Ga4As3N (space group P-43m) by DFT (r2SCAN) → net magnetization 0.00 Bohr magnetons per atom
fluorite-type LaH2 (space group Fm-3m), temperature: 1000 by Boltzmann equation in PET-MAD, on a structure that the potential relaxed and DFT didn't → average phonon linewidth-to-frequency ratio at 1000 K from the Boltzmann transport equation with a machine-learned interatomic potential 26.40 %
Ti3Cr3Ge2Si (space group P-62m), double counting: fixed, bands: pbesol, kelvin: 600 by PBEsol+DMFT at 600 K with a fixed double counting → magnetic-ion PDOS normalized to the total DOS at the poorer DMFT gap edge (0 when the gap is absent or determined by a wide band) 0.00 %
MoRe3C2 (space group P-6m2), (10-12) surface plane by DFT (r2SCAN) → specific surface energy 3.73 J/m2
AuAlSi2 (space group P3m1) by DFT (r2SCAN) → volume 19.4 Å3/atom
Li3Cu3Ni2O8 (space group R-3m), start: HSE06 by spin-polarised G0W0 from HSE06 → E(lowest unoccupied d) − E_CBM (G₀W₀/HSE06) 0.00 eV
BaPt5In2 (space group Pna21) by DFT (r2SCAN) → ΔHf -0.56 eV/atom
TiNb2Mn4Zn (space group P4/mmm) by DFT (r2SCAN) → calculated band gap Eg 0.00 eV
MoCo (space group P21/m) by DFT-PBEsol → volume 12.8 Å3/atom
Be3Zr2O7 (space group P-421m) by hybrid DFT (HSE06) → calculated band gap Eg 5.37 eV
ScAu2In (space group Fm-3m) by DFT (r2SCAN) → B0 117 GPa
SrZnSn5 (space group P1) by DFT (r2SCAN) → ΔHf -0.23 eV/atom
(CH3Cl)2(Cl2) (space group P-1) by rev-vdW-DF2 → volume 15.0 Å3/atom
HfIrSiTe6 (space group P21/m) by r2SCAN+rVV10 → mass density 7.64 g/cm3, energy relative to competing phases 18 meV per atom, atomization energy per atom 4.29 eV/atom, N(EF) 0.06 per eV per atom
Au2AgGa (space group Pmma) by DFT-PBEsol → ΔHf -0.14 eV/atom
Zr2SBr2 (space group R-3m) by r2SCAN+D4 → modulus of rigidity (G) 27 GPa, Young modulus 68 GPa
ScGaO2 (space group P21/m) by DFT (r2SCAN) → volume 14.7 Å3/atom
LaFeSnO5 (space group P21/c) by r2SCAN+U+rVV10 → mass density 5.55 g/cm3, energy relative to competing phases 150 meV per atom
AgCuSb2Te2S2 (space group Pmn21) by hybrid DFT (HSE06) → calculated band gap Eg 1.52 eV
Bi4As2Se3 (space group P-3m1) by r2SCAN+D4 → ΔHf -0.23 eV/atom
SeO (space group P1) by r2SCAN+rVV10 → net magnetization 0.00 Bohr magnetons per atom
Ga4SnSb2Te (space group I-42m) by r2SCAN+rVV10 → net magnetization 0.00 Bohr magnetons per atom
Ge3N4 (space group Cm), (20-1) surface by DFT (r2SCAN) (remark: may be polar) → specific surface energy 0.59 J/m2
K16LiV8Mn7H48 (space group Fm-3m) by r2SCAN+rVV10 → mass density 2.57 g/cm3, energy relative to competing phases 38 meV per atom, atomization energy per atom 2.65 eV/atom, N(EF) 0.09 per eV per atom
Fe8O9(OH)6 (space group P1) by r2SCAN+U+rVV10 → mass density 4.37 g/cm3
PdScTe3 (space group P-31c) by r2SCAN+rVV10 → mass density 6.47 g/cm3, energy relative to competing phases 140 meV per atom, atomization energy per atom 3.99 eV/atom, N(EF) 0.56 per eV per atom
CsK2As (space group Fm-3m) by r2SCAN+rVV10 → net magnetization 0.00 Bohr magnetons per atom
Fe2CrVO6 (space group R3) by r2SCAN+U → mass density 5.13 g/cm3, energy relative to competing phases 17 meV per atom
In2MoO5 (space group P21/c) by DFT (r2SCAN) → ΔHf -1.89 eV/atom
CuF2·2H2O (space group Pna21) by hybrid DFT (HSE06) → calculated minimum direct band gap 4.75 eV
MnTe2 (space group Pnnm) by DFT (r2SCAN) → maximum atomic magnetic moment μ_max 4.35 μB, μ_0M_s 0.00 T, magnitude of the spin polarisation P at the Fermi energy 0.00 %, ferromagnetic stabilization energy relative to the lowest competing magnetic order -105 meV per magnetic atom; vs experimental value: MnTe2 (pyrite, Pa-3): ordered moment = 5 μB (for Mn)
MnPdF6 (space group R-3) by r2SCAN+U → net magnetization 0.00 Bohr magnetons per atom